Computed values

According to G₀W₀@r²SCAN + r²SCAN relaxation energies, a substitutional S impurity at the O site (S_O) in HfZrO4 (space group No. 2) (ordered alloy, 2i site coordinated by 1 Hf, 2 Zr and 1 O, mean distance 2.20 Å) (remark: the host's gap may be too narrow; the carriers probably lie mostly on the host's atoms; not converged with the cell's size; not checked against measurements) has a (0/+2) transition level above the valence band of 2.08 eV.
At the a collision-limit estimate on ωB97M(2)//PBE0-D3(BJ) level, the gas-phase reaction SiF2Cl2 → SiF2Cl + Cl (remark: not checked against measurements) shows an upper-bound log10 k(p→∞) at 200 °C, with k in s⁻¹ of -35.5, an upper-bound log10 k(p→∞) at 300 °C, with k in s⁻¹ of -26.3 and an upper-bound log10 k(p→∞) at 400 °C, with k in s⁻¹ of -19.8.
At the r²SCAN on r²SCAN+rVV10 geometries level, the reaction Si-CH3 + NH3 → Si-NH2 + CH4 of one molecule with one Si-CH3 bond in organosilicate glass (SiCOH) with one methyl group to each Si (modelled as Si22C22O33H66) (mean over 2 typical bonds) (remark: barely checked against measurements; the glass is a bond-switching model; probably about 0.2 eV too low, to judge by coupled cluster on molecules; the molecule may have easier ways to react) shows a barrier height ΔE‡ relative to the infinitely separated molecule and glass of 2.49 eV.
At the optB88-vdW//r²SCAN+rVV10 level, the reaction AcOH* → AcOH at a full inhibitor layer of acetic acid (bound by AcOH + OH* → C2H3O2* + H2O; 3.9 per nm²) on a-Ta2O5 with a surface OH coverage of 4.7 per nm² (A = 1.27 nm² per cell) (remark: r2SCAN+rVV10 missed its lab check on layers' densities and losses; an unconfirmed saddle; one patch of a glass that a learned potential made; the saddle may be that of another motion; the slab has a lower form) shows an E_a of 0.91 eV.
According to r²SCAN+rVV10, the etch step (*Ge)GeCl3 → *GeCl + GeCl2(g) (GeCl2 leaving; once the site has reacted with 2 Cl2) on dimer-reconstructed Ge(100)-(2×1) surface with each dimer atom capped by one Cl (surface area of 1.28 nm² per cell) (remark: not checked against measurements; includes the strain of a crowded layer) has a reaction energy with the adsorbed products as the final state of -0.02 eV.
At the r²SCAN+rVV10 with HSE06 band edges level, a substitutional Cu impurity at the As site (Cu_As) in monoclinic As2Se3 (space group No. 14) (Wyckoff 4e, CN = 3 (Se), ⟨d⟩ = 2.43 Å, best-case growth for incorporation, μ − μ(element) = -0.31 eV for Cu and -0.24 eV for As) (remark: not checked against measurements) shows a formation energy at the VBM for charge state +3 of 1.48 eV, a formation energy at the VBM for charge state +2 of 0.56 eV, a formation energy at the VBM for charge state +1 of 1.10 eV, a formation energy at the VBM for charge state 0 of 1.36 eV and a formation energy at the VBM for charge state -2 of 3.40 eV.
At the a mean-field microkinetic model on r²SCAN+rVV10//rev-vdW-DF2 (worse than guessing on published processes) level, Mo(110) surface under thermal ALD of Mo with MoO2Cl2, O2 and CH3OH supplied in turn (doses: 10 Pa for 2 s then 100 Pa for 10 s then 100 Pa for 10 s, with 5 s purges) (remark: this model missed its lab check; saturation is unsure, as dense layers rebuild the surface; no growth of Mo, with solid MoO2 favoured; that may be false, as this functional puts deposition too far uphill) shows a net Mo atom uptake per ALD cycle at 100 °C of 0.00 atoms/nm², a net Mo atom uptake per ALD cycle at 200 °C of 0.00 atoms/nm², a net Mo atom uptake per ALD cycle at 300 °C of 0.00 atoms/nm² and a net Mo atom uptake per ALD cycle at 400 °C of 0.00 atoms/nm².
At the scalar-relativistic PBE0 level, the H–Nb pair (neutral atoms, isolated) (zero of energy at infinitely separated atoms, lowest electronic state obtained) (remark: not checked against measurements) shows an interaction energy ΔE_int at 0.25 Å of 542.4 eV, an interaction energy ΔE_int at 0.3 Å of 375.7 eV, an interaction energy ΔE_int at 0.35 Å of 271.7 eV, an interaction energy ΔE_int at 0.4 Å of 200.4 eV, an interaction energy ΔE_int at 0.45 Å of 149.0 eV and an interaction energy ΔE_int at 0.5 Å of 111.5 eV.
According to DD-PBE0 on HSE06 geometries, a vacancy of C in 4H-SiC (space group P63mc) (4H polytype, charge -1, spin 1/2, on the quasi-cubic site of C, about Cs symmetry, nucleus: Si with 3 C at 1.95 to 2.07 Å and 1 Si at 2.55 Å, 2.77 Å from the atom with the most spin) has a site spin magnetisation (Voronoi-cell integration) of 0.108 electrons.
At the ωB97X-D3(BJ) level, gaseous SnMe2(tBu)⁺ (singlet, cation of: (tert-butyl)dimethyltin) shows a ZPE of 5.270 eV.
According to PBEsol, Ru_Al at the Σ5 (310)[001] STGB of CsCl-type RhAl (A = 0.84 nm² per solute) (remark: not checked against measurements; a lower, rearranged form isn't counted) has an energy of the solute at its most stable segregation site minus that on a substitutional site in bulk RhAl of -1.17 eV.
At the PBEsol ΔSCF on r²SCAN+rVV10 geometries level, a surface Ti atom (bonded to H and 8 Si, and to C and Zn of the adsorbate; 0.1 Å above the adsorbate-free surface's top heavy atom; one of 2 alike) beside intact adsorbed ZnEt2 on pristine C54 TiSi2(001) (surface coverage 0.64 nm⁻²) (remark: its lab check passed, but had no case like this; the thin slab distorts; the surface is metastable, as it has a lower form) shows a Ti 2p3/2 core-level shift with respect to the substrate line of 0.67 eV.
At the r²SCAN on HSE06 geometries level, a substitutional Sc impurity at the Si site (Sc_Si) in low quartz (SiO2) (charge 0, spin 1/2, about C1 symmetry, nucleus: O with 1 Si at 1.67 Å and 1 Sc at 2.11 Å, with the most spin) (remark: HSE06, which gave the structure, may spread the hole too far) shows a ¹⁷O C_Q of -10.9 MHz and a site spin magnetisation (Voronoi-cell integration) of 0.679 electrons.
According to HSE06 on r²SCAN geometries, an O atom (bonded to 2 In and 1 Zn at 1.91 to 2.09 Å) in amorphous indium gallium zinc oxide with an atomic ratio of In:Ga:Zn = 1:2:1 (pristine, quenched model 4) (remark: such values missed their lab check; a learned potential made the glass) has a ¹⁷O QCC (C_Q) of 6.07 MHz.
At the CCSD(T)//ωB97X-D3(BJ) level, gaseous SnOBr (name: bromooxotin) (remark: not checked against measurements) shows an IE_v of 10.04 eV, an IE_ad (rearranged cation structure) of 8.20 eV, an EA_vert of 3.08 eV, an adiabatic EA of 3.47 eV and an anion VDE of 3.74 eV.
At the PBE0-D3(BJ)//ωB97X-D3(BJ) level, the addition reaction MoO2Br2 + Si2H6 → Mo(SiH3O)2Br2 in the gas phase (remark: not checked against measurements) shows a ΔH_r(T = 298 K) of -163.2 kJ mol⁻¹.
At the r²SCAN ΔSCF on HSE06 geometries level, an As atom (bonded to 4 Ga at 2.44 to 2.63 Å; 2.8 Å into the GaAs from the interface) in a stack of GaAs(110)–HfO2 interface structure (remark: atoms' shifts narrowly missed their lab check; one small model of the interface) shows an As 3d chemical shift from the average binding energy in the bulk-like region of the GaAs of 0.01 eV.
At the optB86b-vdW on r²SCAN geometries level, Al on Cu's site in Cu (space group Fm-3m) (remark: not checked against measurements) shows a solution energy of Al relative to bulk Al of -0.66 eV.
According to ωB97M-V//ωB97X-D3(BJ), gaseous BH(NEt2) (name: (diethylamido)hydridoboron) has a weight of B-centered 2p orbitals in the vertical-ionization hole orbital of 65 %, a weight of B-centered 2s orbitals in the vertical-ionization hole orbital of 17 %, a weight of H-centered 1s orbitals in the vertical-ionization hole orbital of 5 %, a fraction of the orbital vacated by vertical ionization not spanned by the occupied free-atom shells of 6 % and an RMS radius of the orbital vacated by vertical ionization of 1.5 Å.
At the HSE06 on r²SCAN geometries level, an In atom (bonded to 5 O; 3.78 Å from the defect) at an O vacancy (charge 0; the missing O was bonded to 3 In; nearest metals In at 1.9 Å, In at 2.0 Å, In at 2.3 Å, In at 3.5 Å and In at 3.8 Å) in amorphous In-Ga-Zn oxide (In:Ga:Zn = 10:1:1) (remark: such values missed their lab check, which had only other elements; a learned potential made the glass; it may ionize in a larger cell) shows a ¹¹⁵In quadrupole coupling C_Q (eQV_zz/h) of 239 MHz.
At the r2SCAN level, MgF2 (110) (space group No. 136) (rutile structure, 16.3 Å thick slab, F-terminated on both sides, relaxed in a (1×1) surface cell, cleaved between atomic planes 0.69 Å apart, Mg atom 1.13 Å below the topmost atom) shows a vertical shift from the bulk lattice site (positive towards the vacuum) of 0.18 Å, an in-plane displacement from the bulk position of 0.00 Å, a partial charge from Bader analysis of 1.72 e and a shortest Mg-F interatomic distance of 1.891 Å.
According to r2SCAN, an O atom (bonded to 3 In and 1 Zn; 2.62 Å from the defect) at an O vacancy holding two H (charge 0; as two H on metals; the missing O was bonded to 3 In and 1 Ga; nearest metals Ga at 1.7 Å, In at 2.1 Å, In at 2.3 Å, In at 2.6 Å and Zn at 3.4 Å) in amorphous InGaZnO4 (remark: such values missed their lab check; a learned potential made the glass; the sign means little, as η is near 1) has a ¹⁷O QCC (C_Q) of 1.75 MHz and an asymmetry parameter η of the electric field gradient tensor of 0.96.
According to ωB97M-V without VV10//ωB97X-D3(BJ), gaseous TiCl3(NH2) (name: amidotrichlorotitanium) (remark: not checked against measurements) has a mean static electronic polarizability ⟨α⟩ of 13.3 Å3.
According to HSE06 ΔSCF on r²SCAN+rVV10 geometries, an N atom (in C9H24HfN3; bonded to 2 C and Hf) of the adsorbed product of the step O-H* + Hf(NEtMe)4 → O-Hf(NEtMe)3* + HNEtMe on monoclinic ZrO2(-111) hydroxylated to 4.5 bridged OH groups/nm² (surface coverage 0.75 nm⁻²) (remark: its lab check passed, but had no case like this; the product may have lower forms) has a binding energy E_b of the nitrogen 1s level with respect to the vacuum level of the surface without adsorbates (calibrated to one measured line) of 402.12 eV.
According to harmonic transition-state theory on RPBE//rev-vdW-DF2, the elementary step H2O* + I* → HI* + OH* on Rh(111) has a log₁₀(k_1/s⁻¹), forward step, per site with θ = 1 for each adsorbed reactant, T = 200 °C of -9.2, a log₁₀(k_1/s⁻¹), forward step, per site with θ = 1 for each adsorbed reactant, T = 300 °C of -5.6, a log₁₀(k_1/s⁻¹), forward step, per site with θ = 1 for each adsorbed reactant, T = 400 °C of -3.1 and a 300 °C reverse rate constant per site at unit coverages, log10(k/s⁻¹) of 11.5.
At the HISS level, a silicon dangling bond back-bonded to one silicon and two germanium atoms near the interface of HfO2/SiO2 on Si0.75Ge0.25(001) biaxially strained to match silicon (0.6 Å into the Si0.75Ge0.25 from interface 4, the lower (001) face of Si0.75Ge0.25 against SiO2, total charge 0, reaction: Si-H + NH3 → Si-NH2 + H2) (remark: one path at one site in one model; the bonds that change differ from those named; an end point may not be fully relaxed; more than one step, with one saddle converged; not checked against measurements) shows a ΔE‡ (forward) of 1.35 eV.
According to r2SCAN, an O vacancy (charge +1; the missing O was bonded to 3 In and 1 Zn; nearest metals In at 2.2 Å, In at 2.3 Å, Zn at 2.6 Å, In at 2.6 Å and Ga at 3.3 Å) in amorphous indium gallium zinc oxide with an atomic ratio of In:Ga:Zn = 4:1:1 (remark: not checked against measurements; a learned potential made the glass; it may ionize in a larger cell; this form is never the stable one in HSE06) has a root-mean-square width of the entire electron spin resonance spectrum arising from indium, gallium and hydrogen hyperfine interactions of 231.3 mT, an rms width of the whole ESR spectrum from In, Ga and H hyperfine coupling with the dominant nucleus omitted of 81.3 mT and a spin delocalization (participation ratio, fraction of the ~170-atom cell) of 0.109.
At the ωB97M-V/SMD//B3LYP-D4 with 12 explicit outer waters level, the formation of [Ta(C7H5O2)(OH)4(H2O)] and H2O from [TaO(OH)3(H2O)2] and C7H6O2 in aqueous solution (ligand, in any protonation state: benzoate) (remark: not checked against measurements, and ωB97M-V/SMD's mean absolute error on binding constants is 1.8 log units) shows a log10 equilibrium constant (25 °C) of 2.9 and a standard reaction Gibbs energy at 25 °C of -16.8 kJ mol⁻¹.
According to r2SCAN, a self-supporting film (orientation (110), thickness 0.63 nm) of RuAl (space group No. 221) (thickness: 3 atomic layers, top-side adsorbate: ordered F at 7.9 atoms/nm², temperature: 300 K, transport direction: [1-10]) (remark: not checked against measurements) has a width-normalized ballistic conductance at ΔE_F = -0.2 eV of 7.06 G₀/nm, a width-normalized ballistic conductance at ΔE_F = -0.1 eV of 6.07 G₀/nm, a width-normalized ballistic conductance at ΔE_F = +0.1 eV of 3.78 G₀/nm and a width-normalized ballistic conductance at ΔE_F = +0.2 eV of 3.85 G₀/nm.
According to r2SCAN, a Zn atom (neighbours O at 1.88, 1.93 and 1.99 Å; H at 1.61 Å; nearest metal In at 2.94 Å; 1.61 Å from the defect) at interstitial H (charge 0; as H on metal; nearest metals Zn at 1.6 Å, Zn at 1.7 Å, Zn at 1.9 Å, Zn at 3.2 Å and Zn at 3.2 Å) in amorphous indium gallium zinc oxide with an atomic ratio of In:Ga:Zn = 2:1:3 (remark: a learned potential made the glass; the structure isn't a minimum in HSE06; this form is never the stable one in HSE06) has a s-projected atomic spin population (PAW sphere) of 0.007 electrons, a p component of the local spin magnetization in the PAW sphere of 0.027 electrons and a d component of the site-projected spin magnetisation (PAW sphere) of 0.043 electrons.
According to PBE0-D3(BJ), the gas-phase reaction SiMe2(NMe2)2 + NH3 → SiMe2(NH2)(NMe2) + HNMe2 (remark: not checked against measurements; the barrier from the reactants' complex may be much higher) has an enthalpy of activation at 298 K (one step, relative to separated reactants) of 126.1 kJ mol⁻¹ and an entropy change from separated reactants to the transition state of one step (298 K, 1 bar) of -166 J/(mol K).
According to binary-encounter-Bethe (BEB) theory on Hartree-Fock orbitals with an ωB97M-V threshold, gaseous Mo(NtBu)2(OH) (name: bis(tert-butylimido)(hydroxo)molybdenum) (remark: not checked against measurements; Hartree-Fock's electronic state may differ from DFT's) has a maximum total EI cross section of 30.3 Å² and an electron ionization (EI) cross-section peak energy of 78 eV.